First-principles data

a-InGaZnO (In:Ga:Zn = 2:1:3), O atom (bonded to 1 In, 1 Ga and 1 Zn at 1.83 to 2.08 Å), defect-free, quenched sample 3 by r2SCAN with semicore states (remark: such values missed their lab check; a learned potential made the glass) => quadrupole coupling C_Q of ¹⁷O 3.37 MHz
indium-doped ZnSe (F-43m) with a dopant concentration of 6.9×10²⁰ atoms/cm³ (3.12% of the zinc replaced), periodic array of neutral dopants, at the undoped r2SCAN lattice, no spin-orbit coupling by LAK on r2SCAN geometries (remark: not checked against measurements; its carriers are neither clearly free nor bound) => mean energy of the minority-spin In s level in the conduction band (above the valence band edge) 3.14 eV, bottom of the minority-spin In s level in the conduction band (above the valence band edge) 3.01 eV, top of the minority-spin In s level in the conduction band (above the valence band edge) 3.22 eV, filling of the minority-spin In s level in the conduction band 0.0 %, share on In of the minority-spin In s level in the conduction band 37 %
GaMe3 adsorbed on bare GaSb(110), coverage 0.63 per nm², intact by ωB97M-V//r2SCAN+rVV10 (remark: the same calculation in r2SCAN+rVV10 missed its lab check; at best metastable, as a reacted form is lower in r2SCAN+rVV10) => adsorption energy (negative if bound) -0.86 eV
Hf at the coincidence interface of Cu(111) with Si-terminated 3C-SiC(111), one solute atom per 0.72 nm², matched at 13:9 surface cells, rotated by 13.9°, SiC strained by -1.4% and -1.4% by PBEsol (remark: the same calculation in r2SCAN missed its lab check; an idealized interface, with no sites tried inside the SiC; the conductor would break within itself first) => Rice-Wang change in the work of separation per solute atom (negative if embrittling) (solute on the Cu fracture surface) 0.64 eV
reaction Mo(CH2CHCH2)Cp(CO)2* → Mo(CH2CHCH)Cp(CO)2* + H* on Mo(110) precovered with 4.6 O per nm², 1.75 nm² cell by rev-vdW-DF2 (remark: this method missed its lab check on clean surfaces' barriers) => activation barrier from the adsorbed reactant 0.47 eV, energy of the transition state less that on the clean surface, both relative to the gas 0.08 eV
ferroelectric orthorhombic HfO2, (Sr_Hf–Sr_Hf) defect complex, charge -1, spin 1/2, about C1 symmetry, nucleus: O with 1 O at 1.46 Å, 2 Hf at 2.08 to 2.56 Å and 2 Sr at 2.38 to 2.51 Å, part of the defect, 3.41 Å from the atom with the most spin by r2SCAN on HSE06 geometries (remark: the electron may be partly the host's own; in a test radical the isotropic part was over 25% off the all-electron value) => isotropic ¹⁷O hyperfine coupling a 0.18 MHz, axial ¹⁷O hyperfine coupling b (A∥ = a + 2b) -0.15 MHz
interfacial diffusion of Cl at the Cu(111)/β-Si3N4(0001) coincidence interface, matched at 9:1 surface cells, rotated by 0°, Si3N4 strained by -0.3% and -0.3% by r2SCAN (remark: this method missed its lab check; an idealized interface) => energy of the substitutional Cl above the most stable state of Cl there 0.17 eV, energy of the pair of substitutional Cl and a vacancy on Cu sites above the most stable state of Cl there 0.00 eV, energy of the Cl interstitial or interstitialcy above the most stable state of Cl there 0.61 eV
Ga(C2H5)2Cl + HCl → Ga(C2H5)Cl2 + C2H6 (gas-phase protonolysis) by r2SCAN-D4//ωB97X-D3(BJ) => reaction enthalpy at 298 K -134.8 kJ/mol
Mn substituting for Si at the coincidence interface of tetragonal MoSi2(110) with Ti-terminated TiN(111), one solute atom per 0.71 nm², matched at 4:9 surface cells, rotated by 0.1°, TiN strained by 0.9% and 0.6% by r2SCAN (remark: not checked against measurements; an idealized interface, with no sites tried inside the TiN; the conductor would break within itself first) => free-surface segregation energy from a substitutional site in bulk MoSi2 (negative if bound) (solute on the TiN fracture surface) 0.25 eV
clean InAs (110), reaction SiH4(g) → SiH3* + H* (dissociative adsorption; SiH3 goes to the As atom and H to the In atom) at two bonded surface atoms (bare In and bare As), 1.57 nm² cell by RPBE//r2SCAN+rVV10 (remark: r2SCAN+rVV10 missed its lab check on barriers) => activation barrier (from the adsorbed state) 1.36 eV, transition-state energy (relative to the separated reactants) 1.51 eV, reverse barrier 0.24 eV, overall barrier (largest rise from any state to a later one) 1.51 eV
monoclinic ZrO2, (Ga_Zr–Ga_Zr) defect complex, in its lowest form at each charge by r2SCAN (remark: not checked against measurements) => relaxation volume (charge 0) -0.6 Å³, slope of the formation energy with tensile biaxial strain in the (001) plane (charge 0) 177 meV/%, slope of the formation energy with tensile strain under uniaxial stress along [100] (charge 0) 31 meV/%
zb-ZnO:Mn with Mn on 8.33% of cation sites, stress-free, one quasi-random Zn44Mn4O48 cell by PBEsol (remark: not checked against measurements; a structure has almost no gap, so the k-mesh may be too coarse) => energy relative to the wurtzite phase 10.6 meV per formula unit